First-principles data

According to LAK ΔSCF on r2SCAN geometries, an In atom (with a share of the trapped electrons; neighbours O at 2.15, 2.21, 2.24 and 2.35 Å; nearest metal Ga at 2.71 Å; 4.44 Å from the defect) at an O vacancy holding one H (charge -1; as H on metal; the missing O was bonded to 2 In and 2 Ga; nearest metals Ga at 1.8 Å, Ga at 2.2 Å, In at 2.3 Å, In at 2.3 Å and Ga at 3.4 Å) in a-In–Ga–Zn–O with cation ratio In:Ga:Zn = 4:1:1 (remark: not checked against measurements; a learned potential made the glass; the structure isn't a minimum in HSE06; it may ionize in a larger cell; metals trap two of the electrons, and in HSE06 such forms are almost never as stable as charge +1; without the cell's charged background, about 0.2 eV higher per unit of positive charge) has a core-level In 3d binding-energy shift (relative to its element's mean in the defect-free film) of -0.24 eV.

According to r2SCAN ΔSCF, an In atom (with a share of the trapped electrons; neighbours O at 2.12, 2.18, 2.31 and 2.33 Å; nearest metal In at 3.03 Å; 3.92 Å from the defect) at interstitial H (charge -1; as a hydroxyl; nearest metals In at 2.6 Å, In at 2.6 Å, In at 2.8 Å, In at 2.9 Å and In at 3.0 Å) in a-In–Ga–Zn–O with cation ratio In:Ga:Zn = 10:1:1 (remark: not checked against measurements; a learned potential made the glass; it may ionize in a larger cell; metals trap two of the electrons, and in HSE06 such forms are almost never as stable as charge +1; includes a lasting rearrangement of the glass; without the cell's charged background, about 0.2 eV higher per unit of positive charge) has a core-level In 3d binding-energy shift (relative to its element's mean in the defect-free film) of -0.27 eV.

At the LAK ΔSCF on r2SCAN geometries level, an In atom (neighbours O at 2.07, 2.11, 2.25, 2.26, 2.27 and 2.29 Å; nearest metal Zn at 3.09 Å; 3.21 Å from the defect) at interstitial H (charge +1; as a hydroxyl; nearest metals Zn at 2.5 Å, In at 2.6 Å, Ga at 3.0 Å, In at 3.0 Å and In at 3.2 Å) in amorphous InGaZnO4 (remark: not checked against measurements; a learned potential made the glass; includes a lasting rearrangement of the glass; without the cell's charged background, about 0.2 eV higher per unit of positive charge) shows a core-level In 3d binding-energy shift (relative to its element's mean in the defect-free film) of 0.02 eV.

At the r2SCAN ΔSCF level, an In atom (with a share of the trapped electrons; neighbours O at 2.09, 2.22, 2.23 and 2.31 Å; nearest metal In at 2.80 Å; 2.11 Å from the defect) at an O vacancy holding one H (charge -1; as H on metal; the missing O was bonded to 3 In; nearest metals In at 2.1 Å, In at 2.1 Å, In at 2.3 Å, In at 3.5 Å and Zn at 3.5 Å) in amorphous ternary oxide containing indium and zinc in a mole ratio of 1 to 5 (remark: not checked against measurements; a learned potential made the glass; it may ionize in a larger cell; metals trap two of the electrons, and in HSE06 such forms are almost never as stable as charge +1; without the cell's charged background, about 0.2 eV higher per unit of positive charge) shows a core-level In 3d binding-energy shift (relative to its element's mean in the defect-free film) of -0.53 eV.

According to r2SCAN ΔSCF, an In atom (with a share of the trapped electrons; neighbours O at 2.19, 2.29, 2.36 and 2.45 Å; nearest metal Zn at 2.55 Å; 2.69 Å from the defect) at interstitial H (charge -1; as a hydroxyl; nearest metals Zn at 2.5 Å, In at 2.7 Å, Ga at 2.7 Å, Ga at 2.9 Å and Ga at 3.0 Å) in a-In–Ga–Zn–O with cation ratio In:Ga:Zn = 2:1:2 (remark: not checked against measurements; a learned potential made the glass; it may ionize in a larger cell; metals trap two of the electrons, and in HSE06 such forms are almost never as stable as charge +1; includes a lasting rearrangement of the glass; without the cell's charged background, about 0.2 eV higher per unit of positive charge) has a core-level In 3d binding-energy shift (relative to its element's mean in the defect-free film) of -0.53 eV.

According to LAK ΔSCF on r2SCAN geometries, an In atom (neighbours O at 2.07, 2.11, 2.11 and 2.16 Å; nearest metal Zn at 3.16 Å; 2.31 Å from the defect) at an O vacancy (charge +2; the missing O was bonded to 3 In and 1 Ga; nearest metals Ga at 2.2 Å, In at 2.3 Å, In at 2.4 Å, In at 2.5 Å and Zn at 3.2 Å) in a-In–Ga–Zn–O with cation ratio In:Ga:Zn = 3:1:2 (remark: not checked against measurements; a learned potential made the glass; without the cell's charged background, about 0.2 eV higher per unit of positive charge) has a core-level In 3d binding-energy shift (relative to its element's mean in the defect-free film) of 0.71 eV.

At the LAK ΔSCF on r2SCAN geometries level, an In atom (neighbours O at 2.08, 2.15, 2.21, 2.21, 2.23 and 2.37 Å; nearest metal In at 3.04 Å; 2.6 Å from the defect) at interstitial H (charge +1; as a hydroxyl; nearest metals Ga at 2.5 Å, In at 2.6 Å, In at 2.6 Å, Zn at 2.8 Å and In at 2.9 Å) in a-In–Ga–Zn–O with cation ratio In:Ga:Zn = 2:1:1 (remark: not checked against measurements; a learned potential made the glass; without the cell's charged background, about 0.2 eV higher per unit of positive charge) shows a core-level In 3d binding-energy shift (relative to its element's mean in the defect-free film) of -0.15 eV.

At the HSE06 ΔSCF on r2SCAN geometries level, an In atom (neighbours O at 2.11, 2.12, 2.15, 2.19, 2.24 and 2.36 Å; nearest metal In at 3.12 Å; 2.94 Å from the defect) at interstitial H (charge +1; as a hydroxyl; nearest metals Zn at 2.5 Å, Zn at 2.5 Å, In at 2.8 Å, In at 2.9 Å and In at 3.1 Å) in amorphous ternary oxide containing indium and zinc in a mole ratio of 1 to 1 (remark: not checked against measurements; a learned potential made the glass; without the cell's charged background, about 0.2 eV higher per unit of positive charge) shows a core-level In 3d binding-energy shift (relative to its element's mean in the defect-free film) of 0.05 eV.